Relaxed structures from a DFT study of Ge on Si's site at the C core of the Frank partial of vacancy type in SiC (P63mc)

They can include metastable forms and reference structures, such as a clean host or a free molecule. Learned potentials proposed many of the starting structures, and made any amorphous part.

The defect in the dipole's cell (C360GeSi359), relaxed in r2SCAN:
720
Lattice="15.9459 -19.0004 0.0069 16.0182 19.0004 0.1043 0 0 12.3107" pbc="T T T"
Si 19.472 -8.434 0.049
C 21.251 -8.996 0.052
C 14.197 -6.488 0.05
C 19.481 -6.546 0.072
Si 15.983 -5.929 0.069
Si 21.236 -5.866 0.075
C 16.033 -4.059 0.105
C 21.254 -4 0.095
C 10.714 -3.71 0.067
Si 17.796 -3.437 0.111
Si 12.553 -3.337 0.104
C 8.988 2.86 0.121
Si 21.249 3.992 0.147
C 10.688 5.602 0.117
Si 7.116 5.749 0.065
C 16.011 5.93 0.124
C 21.276 5.853 0.107
Si 12.457 6.373 0.119
Si 17.77 6.572 0.116
C 7.125 7.656 0.064
C 12.467 8.252 0.097
C 17.768 8.464 0.091
Si 10.659 8.68 0.087
Si 15.991 9.078 0.091
C 10.662 10.562 0.065
C 17.876 -1.564 0.151
C 12.699 -1.513 0.187
Si 10.989 -0.874 0.236
Si 16.136 -0.935 0.162
Si 21.36 -0.914 0.152
C 16.129 0.93 0.194
Si 14.393 1.549 0.208
Si 19.541 1.552 0.223
C 14.296 3.409 0.163
C 19.493 3.422 0.157
Si 10.734 3.743 0.154
Si 16.033 4.056 0.154
C 11.046 0.915 0.293
C 21.278 0.916 0.305
Si 9.226 1.016 0.397
Ge 6.329 0.242 1.199
C 25.256 0.462 1.345
C 8.002 -3.318 1.404
C 2.615 -2.91 1.443
Si 4.439 -2.316 1.419
C 4.405 -0.383 1.351
Si 0.779 0.324 1.424
C 16.778 -16.753 1.469
C 18.615 -14.199 1.52
C 13.231 -14.037 1.5
Si 15.029 -13.487 1.512
Si 20.402 -13.513 1.548
C 15.04 -11.569 1.542
C 9.73 -11.097 1.518
Si 13.285 -10.821 1.536
C 7.944 -8.385 1.5
Si 11.514 -8.146 1.538
C 6.165 -5.673 1.476
Si 7.971 -5.224 1.461
Si 24.229 -1.104 1.539
C 30.885 -0.306 1.536
Si 27.182 0.532 1.478
C 6.339 2.366 1.486
Si 2.66 2.879 1.47
C 20.399 -11.585 1.574
Si 18.606 -10.994 1.562
C 18.597 -9.095 1.581
C 13.265 -8.93 1.554
C 23.924 -8.748 1.601
Si 16.829 -8.456 1.577
Si 22.117 -8.306 1.596
C 16.844 -6.567 1.604
C 22.117 -6.438 1.61
C 11.521 -6.265 1.556
Si 18.61 -5.937 1.614
Si 13.341 -5.832 1.592
Si 23.865 -5.712 1.601
C 18.648 -4.064 1.643
C 13.401 -3.983 1.639
C 23.844 -3.891 1.598
Si 20.398 -3.404 1.642
Si 9.822 -3.013 1.609
Si 25.497 -2.977 1.592
C 29.106 -2.934 1.566
C 27.363 2.522 1.562
Si 29.184 3.027 1.574
Si 8.042 3.321 1.633
Si 23.877 3.802 1.577
C 8.03 5.226 1.618
C 23.932 5.648 1.588
Si 25.753 6.005 1.601
Si 9.777 6.098 1.647
Si 20.415 6.51 1.643
C 9.797 7.981 1.628
Si 7.981 8.374 1.605
C 15.123 8.422 1.635
C 20.417 8.392 1.621
Si 23.993 8.725 1.608
Si 13.328 8.94 1.631
Si 18.654 9.078 1.625
C 13.318 10.84 1.608
C 18.64 10.977 1.606
Si 11.509 11.297 1.602
Si 22.202 11.417 1.602
Si 16.855 11.632 1.604
C 11.494 13.212 1.589
C 16.836 13.553 1.582
Si 13.215 14.087 1.58
Si 18.632 14.17 1.576
Si 14.966 16.754 1.554
Si 15.185 -3.418 1.65
C 15.282 -1.554 1.699
C 20.493 -1.544 1.684
Si 13.555 -0.916 1.725
Si 18.734 -0.937 1.694
Si 16.961 1.562 1.732
C 11.681 3.319 1.705
C 16.897 3.439 1.696
C 22.092 3.361 1.691
Si 13.411 3.989 1.697
Si 18.642 4.056 1.691
C 13.372 5.84 1.663
C 18.641 5.932 1.658
Si 15.125 6.536 1.659
C 9.962 -1.185 1.806
C 13.572 0.926 1.757
C 18.699 0.928 1.752
Si 11.832 1.505 1.807
Si 22.168 1.516 1.883
C 8.78 -0.081 2.053
C 7.314 -0.572 2.644
Si 24.477 1.276 2.831
Si 7.183 -2.515 2.902
Si 3.542 0.303 2.926
C 14.037 -16.691 3.004
Si 15.869 -16.097 3.013
C 15.911 -14.172 3.047
Si 12.38 -13.296 3.043
Si 8.847 -7.848 3.04
C 8.834 -5.949 3.018
Si 5.311 -4.947 3.007
C 5.344 -3.003 2.966
C 1.701 -0.326 2.958
C 28.055 -0.269 3.039
C 3.581 2.238 3.001
Si 5.395 2.927 3.036
Si 17.71 -13.555 3.062
C 17.716 -11.636 3.093
C 12.382 -11.383 3.07
Si 15.941 -10.968 3.087
Si 21.262 -10.883 3.122
Si 10.636 -10.567 3.06
C 15.935 -9.073 3.109
C 21.251 -8.996 3.13
C 10.6 -8.676 3.07
Si 14.178 -8.366 3.101
Si 19.472 -8.434 3.127
Si 24.797 -8.042 3.141
C 14.197 -6.488 3.128
C 19.481 -6.546 3.15
C 24.799 -6.171 3.139
Si 15.983 -5.929 3.146
Si 10.663 -5.572 3.095
Si 26.52 -5.27 3.134
C 10.712 -3.709 3.145
Si 22.991 -3.317 3.136
C 26.492 -3.339 3.128
Si 28.155 -2.334 3.1
C 23.156 -1.421 3.11
Si 29.954 0.356 3.073
C 24.697 3.094 3.094
Si 26.542 3.326 3.111
C 5.377 4.883 3.084
C 26.6 5.249 3.135
Si 7.116 5.75 3.145
Si 23.074 6.331 3.139
C 7.125 7.656 3.143
C 23.076 8.206 3.145
C 10.662 10.562 3.143
C 21.303 10.848 3.143
C 15.973 10.981 3.147
Si 14.173 11.551 3.142
Si 19.537 11.587 3.141
C 14.144 13.493 3.123
C 19.526 13.507 3.119
Si 15.925 14.186 3.118
C 15.897 16.116 3.096
Si 17.72 16.749 3.085
Si 21.236 -5.866 3.153
C 16.033 -4.059 3.183
C 21.254 -4 3.173
Si 17.796 -3.437 3.188
Si 12.552 -3.337 3.182
C 17.877 -1.564 3.229
Si 16.137 -0.935 3.24
Si 21.36 -0.914 3.229
C 8.991 2.864 3.196
C 14.296 3.409 3.241
C 19.493 3.422 3.235
Si 10.736 3.744 3.232
Si 21.249 3.992 3.225
Si 16.033 4.056 3.231
C 10.689 5.603 3.194
C 16.011 5.93 3.202
C 21.276 5.853 3.184
Si 12.458 6.373 3.197
Si 17.77 6.572 3.194
C 12.468 8.252 3.175
C 17.768 8.464 3.169
Si 10.659 8.68 3.165
Si 21.321 8.958 3.156
Si 15.991 9.078 3.169
C 12.698 -1.512 3.266
Si 10.988 -0.871 3.315
C 16.129 0.93 3.272
Si 14.393 1.55 3.286
Si 19.541 1.552 3.301
C 11.05 0.917 3.373
C 21.278 0.916 3.383
Si 9.231 1.023 3.476
Si 6.362 0.23 4.301
C 4.492 -0.356 4.421
C 25.256 0.462 4.423
C 16.777 -16.752 4.547
Si 7.971 -5.224 4.54
C 8 -3.32 4.485
C 2.625 -2.901 4.521
Si 4.455 -2.304 4.494
Si 0.779 0.324 4.505
Si 2.659 2.879 4.548
C 18.614 -14.199 4.598
C 13.231 -14.037 4.577
Si 15.029 -13.487 4.59
Si 20.402 -13.512 4.628
C 15.04 -11.569 4.62
C 9.73 -11.097 4.595
Si 18.605 -10.994 4.64
Si 13.285 -10.821 4.613
C 13.265 -8.93 4.632
C 7.944 -8.385 4.578
Si 11.514 -8.146 4.616
C 11.521 -6.265 4.634
C 6.164 -5.673 4.553
C 29.106 -2.934 4.644
Si 24.229 -1.104 4.617
C 30.885 -0.306 4.615
Si 27.182 0.532 4.556
C 6.348 2.289 4.556
C 27.363 2.522 4.639
Si 14.967 16.754 4.632
C 20.398 -11.584 4.653
C 18.597 -9.095 4.659
C 23.924 -8.748 4.679
Si 16.829 -8.456 4.655
Si 22.118 -8.306 4.674
C 16.845 -6.567 4.682
C 22.117 -6.438 4.688
Si 18.61 -5.937 4.692
Si 13.341 -5.832 4.669
Si 23.865 -5.712 4.678
C 18.648 -4.064 4.721
C 13.401 -3.983 4.716
C 23.844 -3.891 4.676
Si 15.185 -3.418 4.728
Si 20.398 -3.405 4.72
Si 9.819 -3.011 4.687
Si 25.497 -2.977 4.67
Si 29.184 3.027 4.652
Si 8.039 3.307 4.709
Si 23.877 3.802 4.655
C 8.028 5.218 4.696
C 23.932 5.648 4.666
C 13.372 5.84 4.741
C 18.641 5.932 4.736
Si 25.753 6.005 4.678
Si 9.777 6.096 4.724
Si 15.126 6.536 4.736
Si 20.415 6.51 4.721
C 9.796 7.98 4.706
Si 7.981 8.374 4.684
C 15.123 8.422 4.712
C 20.417 8.392 4.699
Si 23.993 8.725 4.685
Si 13.328 8.94 4.709
Si 18.654 9.078 4.703
C 13.318 10.84 4.686
C 18.64 10.977 4.684
Si 11.509 11.297 4.68
Si 22.201 11.417 4.679
Si 16.857 11.633 4.681
C 11.494 13.213 4.667
C 16.839 13.556 4.66
Si 13.215 14.087 4.658
Si 18.637 14.174 4.653
C 15.282 -1.554 4.777
C 20.493 -1.544 4.762
Si 13.555 -0.916 4.803
Si 18.734 -0.937 4.772
C 13.573 0.926 4.835
C 18.699 0.928 4.83
Si 16.961 1.562 4.81
C 11.682 3.32 4.783
C 16.897 3.439 4.774
C 22.092 3.361 4.768
Si 13.412 3.989 4.775
Si 18.642 4.056 4.769
C 9.953 -1.18 4.881
Si 11.834 1.506 4.886
Si 22.168 1.516 4.961
C 8.769 -0.068 5.124
C 7.284 -0.557 5.691
Si 24.477 1.277 5.909
C 5.345 -3.001 6.044
Si 7.181 -2.509 5.977
C 1.715 -0.324 6.031
Si 3.565 0.307 5.994
C 14.037 -16.691 6.082
Si 15.869 -16.097 6.091
C 15.91 -14.172 6.124
Si 17.71 -13.555 6.14
Si 12.38 -13.296 6.121
C 12.382 -11.383 6.148
Si 10.636 -10.567 6.137
C 10.6 -8.676 6.148
Si 8.847 -7.848 6.117
C 8.834 -5.949 6.096
Si 5.312 -4.946 6.084
C 28.055 -0.269 6.117
C 3.584 2.238 6.077
Si 5.402 2.909 6.104
C 17.715 -11.636 6.171
Si 15.941 -10.969 6.165
Si 21.263 -10.884 6.2
C 15.935 -9.073 6.186
C 21.252 -8.996 6.207
Si 14.178 -8.366 6.178
Si 19.473 -8.434 6.204
Si 24.797 -8.042 6.218
C 14.197 -6.488 6.205
C 19.481 -6.546 6.227
C 24.799 -6.171 6.216
Si 15.983 -5.929 6.224
Si 21.236 -5.866 6.23
Si 10.662 -5.571 6.172
Si 26.52 -5.27 6.212
C 10.712 -3.708 6.222
Si 22.991 -3.317 6.214
C 26.492 -3.339 6.206
Si 28.155 -2.334 6.178
C 23.156 -1.42 6.188
Si 29.955 0.356 6.15
C 24.697 3.095 6.172
Si 26.542 3.327 6.189
C 5.381 4.873 6.157
C 26.6 5.249 6.213
Si 7.116 5.746 6.222
Si 23.074 6.331 6.216
C 7.125 7.654 6.22
C 23.076 8.206 6.223
C 17.768 8.464 6.246
Si 10.659 8.68 6.242
Si 21.321 8.958 6.233
Si 15.991 9.078 6.246
C 10.662 10.561 6.221
C 21.303 10.849 6.221
C 15.973 10.982 6.225
Si 14.173 11.552 6.22
Si 19.537 11.588 6.219
C 14.146 13.494 6.2
C 19.527 13.508 6.197
Si 15.927 14.188 6.195
C 15.9 16.118 6.173
Si 17.725 16.752 6.161
C 16.033 -4.059 6.26
C 21.254 -4 6.25
Si 17.797 -3.437 6.266
Si 12.552 -3.336 6.259
C 17.877 -1.564 6.306
C 12.696 -1.511 6.342
Si 16.137 -0.935 6.317
Si 21.36 -0.914 6.307
C 16.13 0.93 6.35
C 8.99 2.863 6.275
C 14.296 3.41 6.319
C 19.493 3.422 6.312
Si 10.735 3.744 6.31
Si 21.249 3.992 6.303
Si 16.034 4.057 6.309
C 10.689 5.603 6.272
C 16.011 5.93 6.279
C 21.276 5.853 6.262
Si 12.458 6.373 6.275
Si 17.77 6.572 6.271
C 12.467 8.252 6.252
Si 10.985 -0.871 6.39
C 11.048 0.918 6.449
Si 14.394 1.55 6.364
Si 19.541 1.552 6.379
C 21.278 0.916 6.461
Si 9.228 1.023 6.553
Si 6.355 0.232 7.373
C 4.491 -0.356 7.5
C 25.256 0.462 7.5
C 16.779 -16.752 7.624
C 6.165 -5.672 7.631
Si 7.971 -5.223 7.616
C 8 -3.316 7.56
C 2.626 -2.9 7.599
Si 4.456 -2.304 7.572
Si 0.786 0.325 7.579
Si 27.182 0.532 7.633
C 6.348 2.287 7.634
Si 2.661 2.879 7.624
C 18.615 -14.199 7.675
C 13.231 -14.036 7.655
Si 15.029 -13.487 7.668
Si 20.404 -13.517 7.703
C 15.04 -11.569 7.697
C 20.4 -11.587 7.729
C 9.73 -11.097 7.673
Si 18.606 -10.996 7.717
Si 13.285 -10.821 7.691
C 18.597 -9.096 7.736
C 13.265 -8.93 7.71
Si 16.829 -8.456 7.732
C 7.944 -8.385 7.656
Si 11.514 -8.146 7.693
C 11.521 -6.265 7.711
Si 13.341 -5.832 7.746
Si 25.497 -2.977 7.747
C 29.107 -2.934 7.721
Si 24.229 -1.104 7.694
C 30.889 -0.306 7.691
C 27.363 2.522 7.717
Si 29.184 3.028 7.729
Si 23.877 3.802 7.732
C 23.932 5.648 7.743
C 11.495 13.213 7.744
C 16.84 13.556 7.738
Si 13.215 14.087 7.736
Si 18.637 14.175 7.731
Si 14.969 16.755 7.709
C 23.924 -8.748 7.756
Si 22.118 -8.306 7.751
C 16.845 -6.567 7.759
C 22.117 -6.438 7.766
Si 18.61 -5.937 7.77
Si 23.865 -5.712 7.756
C 18.648 -4.064 7.798
C 13.401 -3.983 7.793
C 23.844 -3.891 7.753
Si 15.185 -3.418 7.805
Si 20.398 -3.404 7.798
Si 9.82 -3.011 7.764
C 20.493 -1.544 7.84
Si 18.734 -0.937 7.85
Si 8.039 3.306 7.787
C 22.092 3.361 7.846
Si 18.642 4.056 7.847
C 8.028 5.217 7.774
C 13.372 5.84 7.819
C 18.641 5.932 7.814
Si 25.753 6.005 7.756
Si 9.776 6.095 7.802
Si 15.126 6.536 7.814
Si 20.415 6.51 7.799
C 9.796 7.979 7.784
Si 7.981 8.373 7.761
C 15.123 8.422 7.79
C 20.417 8.393 7.777
Si 23.993 8.725 7.763
Si 13.328 8.94 7.787
Si 18.655 9.078 7.781
C 13.318 10.84 7.763
C 18.641 10.977 7.762
Si 11.51 11.297 7.757
Si 22.202 11.417 7.757
Si 16.857 11.634 7.759
C 15.282 -1.554 7.853
Si 13.555 -0.916 7.879
C 13.573 0.926 7.912
C 18.699 0.928 7.908
Si 16.962 1.562 7.888
C 11.681 3.32 7.861
C 16.897 3.439 7.852
Si 13.412 3.989 7.852
C 9.954 -1.18 7.958
Si 11.833 1.506 7.962
Si 22.168 1.516 8.038
C 8.77 -0.067 8.196
C 7.285 -0.555 8.757
Si 24.477 1.277 8.986
C 5.346 -3.001 9.123
Si 7.183 -2.508 9.053
C 1.714 -0.324 9.109
Si 3.563 0.307 9.073
C 14.037 -16.691 9.159
Si 15.87 -16.097 9.168
C 15.911 -14.171 9.201
Si 17.71 -13.555 9.217
Si 12.38 -13.296 9.199
C 17.715 -11.636 9.248
C 12.382 -11.383 9.225
Si 15.941 -10.969 9.242
Si 10.636 -10.568 9.215
C 10.6 -8.677 9.225
Si 8.847 -7.849 9.194
C 8.835 -5.951 9.172
Si 10.663 -5.572 9.249
Si 5.313 -4.945 9.162
C 28.055 -0.269 9.194
Si 29.955 0.356 9.226
C 3.584 2.238 9.155
Si 5.402 2.91 9.182
C 24.697 3.095 9.25
C 5.38 4.873 9.235
Si 17.725 16.752 9.239
Si 21.263 -10.884 9.276
C 15.935 -9.073 9.264
C 21.252 -8.996 9.284
Si 14.178 -8.365 9.256
Si 19.473 -8.434 9.282
Si 24.798 -8.042 9.296
C 14.197 -6.488 9.283
C 19.481 -6.546 9.305
C 24.799 -6.171 9.294
Si 15.983 -5.929 9.301
Si 21.236 -5.866 9.308
Si 26.52 -5.27 9.29
C 16.033 -4.059 9.338
C 21.254 -4 9.328
C 10.714 -3.709 9.298
Si 17.796 -3.437 9.344
Si 12.553 -3.337 9.336
Si 22.991 -3.317 9.291
C 26.492 -3.339 9.283
Si 28.155 -2.334 9.255
C 23.156 -1.42 9.266
Si 26.542 3.327 9.266
C 26.6 5.249 9.29
C 10.688 5.603 9.35
Si 7.116 5.746 9.299
C 21.276 5.853 9.34
Si 23.074 6.331 9.294
Si 17.77 6.572 9.349
C 7.125 7.653 9.298
C 23.076 8.206 9.301
C 12.467 8.252 9.33
C 17.768 8.464 9.324
Si 10.659 8.68 9.32
Si 21.321 8.958 9.311
Si 15.991 9.078 9.324
C 10.662 10.561 9.298
C 21.303 10.849 9.298
C 15.973 10.982 9.302
Si 14.173 11.552 9.298
Si 19.537 11.588 9.296
C 14.146 13.494 9.278
C 19.528 13.509 9.274
Si 15.927 14.188 9.273
C 15.9 16.118 9.251
C 17.876 -1.564 9.384
C 12.699 -1.512 9.419
Si 16.137 -0.935 9.394
Si 21.36 -0.914 9.385
C 16.129 0.93 9.427
Si 14.393 1.55 9.441
C 8.99 2.862 9.353
C 14.296 3.409 9.396
C 19.493 3.422 9.39
Si 10.735 3.744 9.387
Si 21.249 3.992 9.38
Si 16.033 4.056 9.387
C 16.011 5.93 9.357
Si 12.458 6.373 9.353
Si 10.989 -0.872 9.466
C 11.049 0.917 9.525
C 21.278 0.916 9.538
Si 19.541 1.552 9.457
Si 9.23 1.022 9.626
Si 6.352 0.232 10.441
C 8.005 -3.325 10.633
C 4.489 -0.356 10.582
C 25.256 0.462 10.578
C 16.778 -16.752 10.701
C 13.231 -14.037 10.732
Si 15.029 -13.487 10.745
C 7.945 -8.385 10.733
C 6.165 -5.672 10.709
Si 7.973 -5.227 10.692
C 2.625 -2.9 10.677
Si 4.456 -2.304 10.651
Si 0.778 0.324 10.654
Si 27.182 0.532 10.711
C 6.347 2.287 10.714
Si 2.66 2.879 10.702
C 18.614 -14.199 10.752
Si 20.402 -13.512 10.778
C 15.04 -11.569 10.775
C 20.398 -11.584 10.805
C 9.73 -11.097 10.75
Si 18.605 -10.994 10.794
Si 13.285 -10.821 10.769
C 18.597 -9.095 10.814
C 13.265 -8.93 10.787
C 23.924 -8.748 10.833
Si 16.829 -8.456 10.81
Si 22.118 -8.306 10.829
Si 11.514 -8.146 10.771
C 16.844 -6.567 10.837
C 22.117 -6.438 10.844
C 11.521 -6.265 10.789
Si 18.61 -5.937 10.847
Si 13.341 -5.832 10.824
Si 23.865 -5.712 10.834
C 23.844 -3.891 10.831
Si 9.823 -3.014 10.84
Si 25.497 -2.977 10.825
C 29.106 -2.934 10.798
Si 24.229 -1.104 10.772
C 30.884 -0.306 10.767
C 27.363 2.522 10.795
Si 29.184 3.027 10.807
Si 23.877 3.802 10.81
C 23.932 5.648 10.821
Si 25.753 6.005 10.834
Si 7.981 8.374 10.838
Si 23.993 8.725 10.841
C 13.318 10.84 10.84
C 18.641 10.977 10.839
Si 11.509 11.297 10.835
Si 22.202 11.417 10.835
Si 16.857 11.633 10.837
C 11.494 13.213 10.822
C 16.84 13.556 10.816
Si 13.215 14.087 10.813
Si 18.637 14.175 10.809
Si 14.967 16.755 10.786
C 18.648 -4.064 10.876
C 13.401 -3.983 10.871
Si 15.185 -3.418 10.883
Si 20.397 -3.404 10.875
C 15.282 -1.554 10.931
C 20.493 -1.544 10.917
Si 18.734 -0.937 10.927
Si 8.039 3.306 10.866
C 11.681 3.319 10.939
C 16.897 3.439 10.929
C 22.092 3.361 10.924
Si 13.411 3.988 10.93
Si 18.642 4.056 10.925
C 8.028 5.217 10.851
C 13.372 5.84 10.896
C 18.641 5.932 10.891
Si 9.776 6.095 10.88
Si 15.125 6.536 10.892
Si 20.415 6.51 10.876
C 9.796 7.979 10.862
C 15.123 8.422 10.867
C 20.417 8.393 10.854
Si 13.328 8.94 10.864
Si 18.654 9.078 10.858
C 9.966 -1.185 11.034
Si 13.555 -0.916 10.957
C 13.572 0.926 10.99
C 18.699 0.928 10.985
Si 11.831 1.504 11.04
Si 16.961 1.562 10.966
Si 22.168 1.516 11.116
C 8.778 -0.08 11.266
C 7.32 -0.593 11.772
Si 7.188 -2.521 12.124
Si 3.541 0.304 12.147
Si 24.477 1.276 12.064
C 14.037 -16.691 12.236
Si 15.87 -16.097 12.246
Si 5.313 -4.946 12.24
C 5.346 -2.998 12.201
C 1.699 -0.325 12.181
C 3.582 2.238 12.233
C 15.911 -14.172 12.279
Si 17.71 -13.555 12.295
Si 12.38 -13.296 12.276
C 17.716 -11.636 12.326
C 12.382 -11.383 12.303
Si 15.941 -10.968 12.32
Si 10.636 -10.567 12.293
C 15.935 -9.073 12.342
C 10.6 -8.676 12.303
Si 14.178 -8.365 12.334
Si 8.847 -7.848 12.273
C 8.834 -5.95 12.251
Si 10.663 -5.572 12.328
Si 28.155 -2.334 12.333
C 23.156 -1.42 12.343
C 28.055 -0.269 12.272
Si 29.954 0.356 12.304
Si 5.397 2.928 12.256
C 24.697 3.094 12.327
Si 26.542 3.327 12.344
C 5.376 4.884 12.308
C 15.897 16.116 12.328
Si 17.719 16.749 12.316
Si 21.262 -10.883 12.354
Si 24.797 -8.042 12.374
C 24.799 -6.171 12.371
Si 26.52 -5.27 12.367
Si 22.991 -3.317 12.369
C 26.492 -3.339 12.361
C 26.6 5.249 12.368
Si 23.074 6.331 12.372
C 23.076 8.206 12.378
Si 21.321 8.958 12.389
C 21.303 10.848 12.376
C 15.973 10.981 12.379
Si 14.173 11.551 12.375
Si 19.537 11.587 12.374
C 14.144 13.493 12.355
C 19.527 13.508 12.352
Si 15.925 14.187 12.35
